{"compound": "pre-reaction complex of the gas-phase ligand exchange Ta(CH3)2Cl3 + Al(CH3)3 → Ta(CH3)3Cl2 + Al(CH3)2Cl", "system": "in the singlet electronic state", "method": "PW6B95-D3(BJ)//ωB97X-D3(BJ)", "remark": "not checked against measurements", "enthalpy at 298 K relative to the separated reactants [kJ/mol]": -32.5}
{"compound": "pre-reaction adduct for gas-phase formation of Al(OSiH2OSiH2OH)(CH3)2 and CH4 from Al(CH3)3 and HOSiH2OSiH2OH", "system": "singlet; path: direct proton transfer from the second OH; second reactant: a molecular model of a pair of neighbouring silanols; surface modeled: silica", "method": "PW6B95-D3(BJ)//ωB97X-D3(BJ)", "remark": "not checked against measurements", "enthalpy at 298 K relative to the separated reactants [kJ/mol]": -77.4}
{"compound": "intermediate of the gas-phase ligand exchange Cu(hfac)(vtms) + BH3 → CuH(vtms) + BH2OC(CF3)(CHC(CF3)(O))", "system": "singlet, with both the old and the new bonds; hfac: hexafluoroacetylacetonate, vtms: vinyltrimethylsilane, SiC5H12", "method": "PBE0-D3(BJ)//ωB97X-D3(BJ)", "remark": "not checked against measurements", "enthalpy at 298 K relative to the separated reactants [kJ/mol]": -92.8}
{"compound": "pre-reactive complex for the silylation reaction IrCl3 + SiHCl3 → Ir(SiCl3)Cl2 + HCl in the gas phase", "system": "total spin 1", "method": "PBE0-D3(BJ)//ωB97X-D3(BJ)", "remark": "not checked against measurements; strong spin-orbit coupling is left out", "enthalpy at 298 K relative to the separated reactants [kJ/mol]": -105.2}